First-principles data

Compound  Case  Theory  Remark  Result
gaseous SbMe⁺  doublet, cation of: methylantimony  ωB97X-D3(BJ)  -  Hirshfeld charge on Sb 0.89 e; sum of Hirshfeld atomic charges over the CH3 ligand 0.11 e; Hirshfeld ρ_s(Sb) 0.94; Hirshfeld spin population on the methyl ligand 0.07
gaseous SbF2  name: antimony difluoride  ωB97X-D3(BJ)  -  Hirshfeld charge on Sb 0.52 e; Hirshfeld charge on each F atom -0.26 e; Hirshfeld ρ_s(Sb) 0.89; Hirshfeld ρ_s per F atom 0.06
gaseous Sb(SH)2⁺  singlet, cation of: bis(sulfanyl)antimony  ωB97X-D3(BJ)  -  Hirshfeld charge on Sb 0.67 e; q_Hirshfeld per SH ligand 0.16 e
gaseous SbEtCl2  name: dichloro(ethyl)antimony  ωB97X-D3(BJ)  -  Hirshfeld charge on Sb 0.43 e; charge on the ethyl moiety from Hirshfeld population analysis -0.07 e; Hirshfeld charge on each Cl atom -0.18 e
gaseous SbPhCl2  name: dichloro(phenyl)antimony  ωB97X-D3(BJ)  -  Hirshfeld charge on Sb 0.43 e; Hirshfeld charge on the phenyl ligand -0.05 e; Hirshfeld charge on each Cl atom -0.19 e
gaseous SbEt  name: ethylantimony  ωB97X-D3(BJ)  -  Hirshfeld charge on Sb 0.10 e; charge on the ethyl moiety from Hirshfeld population analysis -0.10 e; Hirshfeld ρ_s(Sb) 1.87; Hirshfeld spin density on the ethyl group 0.13
gaseous SbO2Br  name: bromodioxoantimony  ωB97X-D3(BJ)  -  Hirshfeld charge on Sb 0.80 e; Hirshfeld charge on each O atom -0.39 e; Hirshfeld charge on Br -0.03 e
gaseous Sb(vinyl)3  name: trivinylantimony  ωB97X-D3(BJ)  -  Hirshfeld charge on Sb 0.30 e; Hirshfeld charge on each vinyl ligand -0.10 e
gaseous SbCl2(NMe2)⁺  doublet, cation of: dichloro(dimethylamido)antimony  ωB97X-D3(BJ)  -  Hirshfeld charge on Sb 0.66 e; Hirshfeld charge on each Cl atom -0.07 e; Hirshfeld charge on the NMe2 ligand 0.48 e; Hirshfeld ρ_s(Sb) 0.01; Hirshfeld ρ_s per Cl atom 0.02; Hirshfeld spin population of the NMe2 group 0.96
gaseous Sb(NMe2)3⁻  doublet, anion of: tris(dimethylamido)antimony  ωB97X-D3(BJ)  the ion is at best metastable  Hirshfeld charge on Sb 0.19 e; minimum Hirshfeld fragment charge q(NMe₂) of one dimethylamido ligand -0.41 e; highest Hirshfeld charge on an NMe2 ligand -0.37 e; Hirshfeld ρ_s(Sb) 0.56; minimum Hirshfeld-partitioned net spin population of an N(CH₃)₂ ligand 0.07; maximum Hirshfeld spin population on a single dimethylamido ligand 0.18
gaseous Sb(SH)⁺  doublet, cation of: (sulfanyl)antimony  ωB97X-D3(BJ)  -  Hirshfeld charge on Sb 0.77 e; SH group Hirshfeld charge 0.23 e; Hirshfeld ρ_s(Sb) 0.94; Hirshfeld spin population on the sulfanyl ligand 0.06
gaseous SbI2⁺  singlet, cation of: antimony diiodide  ωB97X-D3(BJ)  -  Hirshfeld charge on Sb 0.63 e; Hirshfeld charge on each I atom 0.18 e
gaseous SbO(OH)2  name: dihydroxooxoantimony  ωB97X-D3(BJ)  -  Hirshfeld charge on Sb 0.62 e; Hirshfeld atomic charge of the terminal O on the Sb centre -0.25 e; minimum Hirshfeld fragment charge q(OH) of one hydroxo ligand -0.19 e; highest Hirshfeld charge on an OH ligand -0.18 e; Hirshfeld ρ_s(Sb) 0.06; Hirshfeld spin density on the terminal O of the central Sb atom 0.90
gaseous SbH2(OEt)⁻  doublet, anion of: ethoxodihydridoantimony  ωB97X-D3(BJ)  -  Hirshfeld charge on Sb -0.17 e; lowest Hirshfeld charge q(H) of any H atom bonded only to the central Sb -0.18 e; maximum Hirshfeld charge among terminal H ligands on the Sb center -0.10 e; net Hirshfeld charge on the ethoxide ligand -0.55 e; Hirshfeld ρ_s(Sb) 0.73; lowest Hirshfeld spin on a single terminal H at the Sb centre 0.01
gaseous SbHF  name: fluorohydridoantimony  ωB97X-D3(BJ)  -  Hirshfeld charge on Sb 0.33 e; Hirshfeld charge on H -0.06 e; Hirshfeld charge on F -0.27 e; Hirshfeld ρ_s(Sb) 0.92; Hirshfeld ρ_s(H) 0.02; Hirshfeld ρ_s(F) 0.06
gaseous SbCl2(NCO)⁺  doublet, cation of: dichloro(isocyanato)antimony  ωB97X-D3(BJ)  -  Hirshfeld charge on Sb 0.83 e; Hirshfeld charge on each Cl atom 0.07 e; Hirshfeld charge on the isocyanato ligand 0.05 e; Hirshfeld ρ_s(Sb) 0.42; Hirshfeld ρ_s per Cl atom 0.17; Hirshfeld spin population on the isocyanato ligand 0.24
gaseous SbO  name: antimony monoxide  ωB97X-D3(BJ)  -  Hirshfeld charge on Sb 0.40 e; Hirshfeld charge on O -0.40 e; Hirshfeld ρ_s(Sb) 0.78; Hirshfeld ρ_s(O) 0.22
gaseous SbBr3⁻  doublet, anion of: antimony tribromide  ωB97X-D3(BJ)  -  Hirshfeld charge on Sb 0.18 e; lowest Br Hirshfeld atomic charge -0.47 e; most positive stockholder (Hirshfeld) charge of any Br atom -0.25 e; Hirshfeld ρ_s(Sb) 0.81; min. Hirshfeld spin on one Br atom 0.06; highest Hirshfeld spin population among the bromine atoms 0.07
gaseous SbCl2(NMe2)⁻  doublet, anion of: dichloro(dimethylamido)antimony  ωB97X-D3(BJ)  -  Hirshfeld charge on Sb 0.22 e; lowest Cl Hirshfeld atomic charge -0.47 e; most positive stockholder (Hirshfeld) charge of any Cl atom -0.46 e; Hirshfeld charge on the NMe2 ligand -0.30 e; Hirshfeld ρ_s(Sb) 0.79; Hirshfeld ρ_s per Cl atom 0.05
gaseous Sb(SiMe3)2⁺  singlet, cation of: bis(trimethylsilyl)antimony  ωB97X-D3(BJ)  a ground state's spin is unsure  Hirshfeld charge on Sb 0.30 e; least positive Hirshfeld charge on one trimethylsilyl ligand 0.26 e; most positive Hirshfeld charge on one trimethylsilyl ligand 0.44 e
gaseous SbF2Cl  name: chlorodifluoroantimony  ωB97X-D3(BJ)  -  Hirshfeld charge on Sb 0.66 e; Hirshfeld charge on each F atom -0.25 e; Hirshfeld charge on Cl -0.16 e
gaseous SbMe2  name: dimethylantimony  ωB97X-D3(BJ)  -  Hirshfeld charge on Sb 0.20 e; Hirshfeld group charge of each methyl ligand -0.10 e; Hirshfeld ρ_s(Sb) 0.89; unpaired spin population on each methyl ligand from Hirshfeld analysis 0.06
gaseous Sb(vinyl)⁺  doublet, cation of: vinylantimony  ωB97X-D3(BJ)  -  Hirshfeld charge on Sb 0.81 e; total Hirshfeld charge on the vinyl (C2H3) moiety 0.19 e; Hirshfeld ρ_s(Sb) 0.94; vinyl Hirshfeld spin population 0.06